First-principles data

We ran LDA on a neutral native O interstitial (O<sub>i</sub>) in Zr<sub>6</sub>Pb<sub>2</sub>O (#128) (36-site supercell) and found that its density of states within about 0.4 eV of the Fermi level is 0.734 states/eV per atom.
When a neutral V vacancy (next to 5 Al, 4 Co and 5 V) in V2CoAl (I4/mmm) (32-atom cell) is calculated with r²SCAN, the density of states within about 0.4 eV of the Fermi level is 0.710 states/eV per atom, the spin polarisation near the Fermi level is 2.10 % and the largest spin moment on one atom is 0.930 μB.
When Sn substituting for Ga in HfZn3Ga3 (R-3m) (1 in 12) is calculated with GGA-PBEsol, the density of states within about 0.4 eV of the Fermi level is 0.258 states/eV per atom.
When Sr<sub>4</sub>Rh<sub>2</sub>Au<sub>2</sub>CN (#139) is calculated with r²SCAN, the density of states within about 0.4 eV of the Fermi level is 0.300 states/eV per atom, the shear modulus (Hill average) is 35.05 GPa, the Young's modulus (Hill average) is 90.25 GPa, the energy of mixing from Sr2RhAuN and Sr2RhAuC in the P4/mmm structure is -32.39 meV/atom, the Poisson's ratio (Hill average) is 0.287 and the longitudinal speed of sound in a polycrystal is 4.028 km/s.
When a neutral Te vacancy (VTe) (site 2 of 2) in ordered SnS<sub>1.5</sub>Te<sub>0.5</sub> (#1) (24-site supercell) is calculated with HSEsol, the density of states within about 0.4 eV of the Fermi level is 0.098 states/eV per atom.
We ran r²SCAN on MoRhP (#62) and found that its density of states within about 0.4 eV of the Fermi level is 0.428 states/eV per atom.
We ran HSE on a neutral Au-on-Mg antisite (site 2 of 2) in Mg2Au (Pnma) (24-atom cell) and found that its density of states within about 0.4 eV of the Fermi level is 0.283 states/eV per atom.
We ran rMS-RPBEl on Y substituting for Ag in L12 Pt3Ag (Pm-3m) (1 in 8) and found that its density of states within about 0.4 eV of the Fermi level is 0.876 states/eV per atom.
When Ti-site vanadium in Ti<sub>2</sub>Pt<sub>9</sub>In (#123) (on 1 of 4 sublattice sites) is calculated with TM, the density of states within about 0.4 eV of the Fermi level is 0.516 states/eV per atom, the spin polarisation near the Fermi level is 18.74 % and the largest spin moment on one atom is 0.983 μB.
When TiAuZn<sub>2</sub> (#225) is calculated with GGA-PBEsol, the density of states within about 0.4 eV of the Fermi level is 0.794 states/eV per atom.
We ran GGA-PBEsol on Mo-site As (AsMo) in molybdenum diphosphide (#36) (25% As doping) and found that its density of states within about 0.4 eV of the Fermi level is 0.285 states/eV per atom.
When neutral Mg on the Sr site (MgSr) in SrMg<sub>4</sub>Zn (#51) (48-site supercell) is calculated with BEEF-vdW, the density of states within about 0.4 eV of the Fermi level is 0.482 states/eV per atom.